Calculated properties

compound	symmetry	system	theory	remark	result	measured
TaNb2BiO10	Amm2	-	GGA-PBE	-	calculated width of the largest electronic gap close to E_F 1.203 eV; calculated highest occupied to lowest unoccupied eigenvalue gap 1.203 eV	-
Zr (001)	Fm-3m	11.3 Å thick layer	GGA-PBE	-	average DOS within approximately ±0.2 eV of the Fermi level 1.839 states/eV per atom	-
SrCa3Pb2Ti2O12	P-4	-	GGA-PBEsol	-	highest phonon frequency at q = 0 for the cell used in the calculation 747.3 cm-1	-
Sn2SeTe	R-3m	neutral Se vacancy (V_Se), simulation box of 28 atoms	HSE06	-	maximum atom-resolved spin moment 0.000 Bohr magnetons	-
Ni9Al2Ge (0001)	P-3m1	6.1 Å thick layer	r²SCAN	doubtful	work function φ 4.89 eV	-
Si6GeC3Sn2	P1	-	GGA-PBE	doubtful: it includes the strain energy of another functional's geometry	enthalpy of formation 0.42 eV/atom	-
SnGe3	R3m	(11-20) surface, 8.3 Å film, hydrogen-capped	r²SCAN	-	γ (relative to bulk and molecular H2) 0.328 J/m2	-
In2PSb	R3m	neutral P on the In site (P_In) (next to 3 P and 1 Sb), simulation box of 28 atoms	WC	-	average DOS within approximately ±0.4 eV of the Fermi level 0.109 states/eV per atom	-
ScGe2SbS5	P3m1	2D form, thickness 1 layer	revTPSS	doubtful	ionization potential (IP) 5.17 eV	-
As2SSe2	Cm	2D form, thickness 1 layer	LDA	doubtful	ionization potential (IP) 5.23 eV	-
GaInO3 (10-11)	R-3	8.6 Å thick layer	HSE06@PBE	-	calculated E_g (direct) 2.747 eV	bulk GaInO3 (β-Ga2O3 type, C2/m): band gap 3.3 eV (approximate)
ZnSiN2	R3m	-	GGA-PBEsol	-	incompressibility 185 GPa	-